DFT results

formula & case & method & remark & ⟨ICOHP⟩ of intact O–Sn back bonds, before modification, surface O sites taking up 1 added H [eV] & mean ICOHP per intact O–Sn back bond in the modified surface, surface O carrying 1 added H [eV] \\
\hline
fluorinated rutile SnO$_2$(110) surface (4.7 terminal and 4.7 bridging F per nm²) after adsorption of 4.7 HF per nm² & surface unit cell of 1.29 nm² & r²SCAN+rVV10 & a rebuilt layer, which a real surface needn't reach; from a provisional projection; sensitive to the slab's thickness & -4.96 & -4.58 \\